| Crystal | Space group | Functional | Remark | Result |
|---|---|---|---|---|
| tetragonal Rb3RhO4 (rubidium rhodium oxide) | I4/mmm | MACE-MPA-0 (machine-learned potential) | - | GH 16.05 GPa; VRH-averaged elastic modulus E 41.27 GPa; C11 72.04 GPa; C12 35.83 GPa; C13 11.53 GPa; C33 44.31 GPa |
| hexagonal Mn3As (manganese arsenide) | P6322 | r2SCAN meta-GGA | not the ground state | N(E) within ~0.2 eV of EF 0.741 states/eV per atom; spin polarization near the Fermi level -55.90 %; highest spin moment of any atom 3.880 μ_B |